First-principles data

* rhombohedral ScBi2GaO6 (R-3), (0001)-plane biaxial strain: -3%: DFT-r2SCAN effective mass of electrons 0.43 mₑ